DFT results

We ran r2SCAN meta-GGA on the (1 0 1) facet of V4SiSb2 in No. 140 (t_film = 8.4 Å) and found that its E_vac − E_F is 4.35 eV.

We ran r²SCAN+D3(BJ)-ATM on the (0 0 1) facet of TiV2Si6 in No. 21 (t_film = 12.8 Å) and found that its E_vac − E_F is 4.24 eV.

We ran OFR2 on the (1 0 0) facet of Zr4NiGa in No. 97 (t_film = 13.3 Å) and found that its E_vac − E_F is 3.08 eV.

When a (0001) film of MoRu2 (about 13 Å thick, with Co for the outermost Ru) is calculated with HSE06 hybrid DFT (remark: doubtful), the E_vac − E_F is 3.91 eV.

We ran DFT (PBEsol) on the (100) surface of Ag3Cu in P4/nmm (7.1 Å film) and found that its E_vac − E_F is 4.33 eV.

When the (1 0 0) facet of TaW5 in No. 12 (t_film = 9.5 Å) is calculated with DFT (PBEsol), the E_vac − E_F is 4.30 eV.

We ran HSE06 hybrid DFT on the (1 1 0) facet of BaCd in No. 221 (t_film = 11.7 Å) and found that its E_vac − E_F is 2.51 eV.

We ran vdW-DF-C09 on the (0001) facet of La2Pd6Al in No. 166 (t_film = 5.8 Å) (remark: doubtful) and found that its E_vac − E_F is 4.09 eV.

When a freestanding sheet of InAlTe3 in No. 160 (thickness 1 layer) is calculated with rVV10 (remark: doubtful), the E_vac − E_F is 5.37 eV.

We ran rMS-RPBEl on the (101) surface of Hf2PdH2 in I4/mmm (9.2 Å film) and found that its E_vac − E_F is 3.44 eV.

We ran HSE06 hybrid DFT on the (110) surface of AuGeP2 in I-42d (9.8 Å film) and found that its E_vac − E_F is 5.22 eV.

When the (110) surface of Ba3LaAg4 in P4/mmm (13.9 Å film) is calculated with r2SCAN meta-GGA, the E_vac − E_F is 2.43 eV.

We ran r2SCAN meta-GGA on the (1 1 0) facet of MoRh in No. 123 (t_film = 9.6 Å) and found that its E_vac − E_F is 4.45 eV.

When the (10-10) surface of TiPdGe in P63mc (10.9 Å film) is calculated with DFT (PBEsol), the E_vac − E_F is 4.82 eV.

When the (1 1 0) facet of VIr2Zn in No. 123 (t_film = 7.9 Å) is calculated with DFT (PBEsol), the E_vac − E_F is 5.01 eV.

When the (0 1 0) facet of CaAgGe2 in No. 11 (t_film = 4.2 Å) is calculated with r²SCAN+SOC, the E_vac − E_F is 4.11 eV.